Simulation summary

At the PBEsol level, SrMg2Zn2(100) surface (space group I4/mmm) (6.6 Å thick film) shows a calculated Eg of 0.0 eV. According to r2SCAN, B_C (site 5 of 6) in TiMo3Si2C6 (space group P3m1) (on 1 of 24 sublattice sites) has a unit-cell parameter a of 3.167 Å, a cell parameter along the c axis of 16.62 Å, a doped-site bond distance d_avg, averaged over the 4 nearest neighbours of 2.093 Å and a relative change in volume per atom of 0.352 %. At the LDA level, Sn_Bi in Sr4BiP2 (space group I-42d) (Sn doping level: 25%) shows a density of states N(E) averaged over approximately EF ± 0.4 eV of 0.687 states/eV per atom. At the HSE06 level, Co substituting for Si in SnSiGe2 (space group Amm2) (1 in 8) (remark: doubtful: it includes the strain energy of another functional's geometry) shows an energy of substitution of 2.0 eV. According to PBEsol, La2Co (space group R-3m) has a V/N of 28 Å³/atom. According to rVV10, BaCuSi(100) surface (space group P4/nmm) (6.2 Å thick film) has a work function Φ of 2.6 eV. According to PBEsol, the (0001) surface of Sc4Rh2Ga (space group R-3m) (14.5 Å film) has a work function Φ of 2.8 eV. At the MS-B86bl level, neutral V_P (next to 2 B) in GaB3N2P2 (space group Cm) (simulation box of 32 atoms) shows a density of states N(E) averaged over approximately EF ± 0.4 eV of 0.141 states/eV per atom. According to PET-OMat-S (machine-learned potential), neutral V_Ni (site 3 of 4) in TiNi9Sb2 (space group P4/mmm) (48 atoms per supercell, pure elements as reference) has a formation enthalpy of 0.5 eV. According to HSE06, CuAu-type NbIr(101) surface (11.4 Å thick film) (remark: doubtful: the cells may differ in a second way, such as a distortion that only some of them made, so their differences needn't come from the stated change) has a work function Φ of 4.3 eV. According to HSE06, Sc3Cu2Al(101) surface (space group P4/mmm) (6.1 Å thick film) has a work function Φ of 3.7 eV. At the r2SCAN level, KFeAgF6(100) surface (space group C2) (5.9 Å thick film) shows a CBM depth below vacuum of 6.4 eV.